Computed values

underdense amorphous InGaZnO4 of density 5.24 g/cm³, Zn atom (bonded to 4 O; 3.61 Å from the defect) at an O vacancy holding two H (charge +2; as one H on metal and a hydroxyl; the missing O was bonded to 2 Ga and 1 Zn; nearest metals Ga at 1.8 Å, Zn at 2.0 Å, Ga at 2.7 Å, Zn at 3.1 Å and Zn at 3.6 Å)
functional: LAK on r²SCAN geometries
remark: such values missed their lab check; a learned potential made the glass
⁶⁷Zn NQCC (C_Q): 16.4 MHz